DFT-r2SCAN run on Al4CuNi5 (P4/mmm, no. 123) finished: formation energy = -0.6 eV/atom
B1WC run on β-KrF2 (P42/mnm), at 8 GPa finished: calculated band gap = 4.3 eV
DFT-PBEsol run on CoCuIn6Pd8 (I4/mmm, no. 139) finished: volume = 16 Å³/atom
PBEsol+SOC run on AsNpTe (P4/nmm, no. 129) finished: magnetic moment = 1.1 μB/atom
DFT-HSE06 run on As2Ni2Zr (I4/mmm, no. 139) finished: density of states within about 0.2 eV of the Fermi level = 0.345 states/eV per atom
DFT (LDA) run on CO2 (Pbcn, no. 60), at a pressure of 1.5 GPa finished: hole mass (harmonic mean over directions) = 2.181 m_e
DFT-PBEsol run on CsSnI2Br perovskite (P4/mmm) finished: formation energy = -1.2 eV/atom
DFT-r2SCAN run on Sr4CaHg (P4/mmm) finished: density = 3.603 g/cm³, mean distance to the nearest neighbour = 3.755 Å, lattice constant a = 4.067 Å, lattice constant c = 16.47 Å, mean distance from the Hg site to its 8 nearest neighbours = 3.443 Å